{"formula": "ScInGaN3", "sg": "P-3m1, No. 164", "xc": "HSE06", "theoretical maximum bandgap in the neighbourhood of the Fermi energy [eV]": 2.767, "theoretical energy of the lowest unoccupied state relative to the highest occupied state [eV]": 2.767}
{"formula": "Sr3Al2As4", "sg": "C2/c, No. 15", "case": "titanium replacing aluminum (TiAl), site fraction 1/8", "xc": "DD-r²SCANH", "theoretical maximum bandgap in the neighbourhood of the Fermi energy [eV]": 1.535, "theoretical energy of the lowest unoccupied state relative to the highest occupied state [eV]": 1.535, "net spin magnetic moment per cell [μ_B]": 1, "maximum spin magnetic moment on a single atom [μ_B]": 0.827}
{"formula": "Ga2S3", "case": "cobalt replacing gallium (CoGa) (6-fold site) in a sheet, site fraction 1/16", "xc": "SG4", "theoretical maximum bandgap in the neighbourhood of the Fermi energy [eV]": 1.411, "theoretical energy of the lowest unoccupied state relative to the highest occupied state [eV]": 1.411}
{"formula": "MgGa2SnO6", "sg": "P-3m1, No. 164", "case": "neutral magnesium-on-gallium antisite (MgGa), 40-site supercell", "xc": "HSE06", "theoretical maximum bandgap in the neighbourhood of the Fermi energy [eV]": 2.082, "theoretical energy of the lowest unoccupied state relative to the highest occupied state [eV]": 0.000}
{"formula": "Mg3CdZn2S6", "sg": "Cm, No. 8", "case": "sodium replacing magnesium (NaMg) (site 1 of 3), site fraction 1/9", "xc": "LDA", "theoretical maximum bandgap in the neighbourhood of the Fermi energy [eV]": 1.968, "theoretical energy of the lowest unoccupied state relative to the highest occupied state [eV]": 0.000}
{"formula": "B4N3P", "sg": "Amm2, No. 38", "xc": "GFN1-xTB (tight binding)", "theoretical maximum bandgap in the neighbourhood of the Fermi energy [eV]": 3.193, "theoretical energy of the lowest unoccupied state relative to the highest occupied state [eV]": 3.193}
{"formula": "LaLuCu2O2Se2", "sg": "P4mm, No. 99", "case": "chlorine replacing oxygen (ClO), site fraction 1/8", "xc": "HSE06", "theoretical maximum bandgap in the neighbourhood of the Fermi energy [eV]": 1.772, "theoretical energy of the lowest unoccupied state relative to the highest occupied state [eV]": 0.000}
{"formula": "AgInTe2", "sg": "I-42d, No. 122", "case": "lead replacing indium (PbIn), site fraction 1/8", "xc": "HSE06", "theoretical maximum bandgap in the neighbourhood of the Fermi energy [eV]": 0.225, "theoretical energy of the lowest unoccupied state relative to the highest occupied state [eV]": 0.000, "expt.": "undoped AgInTe2 (I-42d): band gap = 1.0 eV (approximate)"}